At the HSE06 level, a W–Y defect pair (WHf–YHf) in ordered Hf0.5Zr0.5O2 (space group Pc) (chemically ordered alloy, most stable configuration at every charge state) (remark: the supercell may bias an open shell's anisotropy; not checked against measurements) shows a ΔE^f (q = 0, hydrostatic, ΔV/V0 = -1.5%) of 47 meV, a ΔE^f (q = 0, hydrostatic, ΔV/V0 = +1.5%) of -49 meV, a change in defect formation energy at -2% biaxial strain in the (001) plane for charge state 0 of 50 meV, a change in defect formation energy at -1% strain under uniaxial stress along [100], charge state 0 of 4 meV and a change in defect formation energy at +1% strain under uniaxial stress along [100], charge state 0 of -7 meV.